First-principles data

When LiCu2Sn (P63/mmc) (r2SCAN structure) is calculated with HSE06, the average carrier speed at the Fermi level is 11.8 ×10⁵ m/s. We ran r²SCAN + spin-orbit coupling on Cu2HfP2 (P-3m1, No. 164) (relaxed using the r2SCAN functional) and found that its average carrier speed at the Fermi level is 6.26 ×10⁵ m/s. When B11 AgZr (relaxed using the r2SCAN functional) is calculated with r²SCAN + spin-orbit coupling, the average carrier speed at the Fermi level is 5.47 ×10⁵ m/s. We ran r²SCAN on FePTa (Pnma, No. 62) (r2SCAN-optimized geometry with lattice parameters b < a < c) and found that its average carrier speed at the Fermi level is 2.75 ×10⁵ m/s.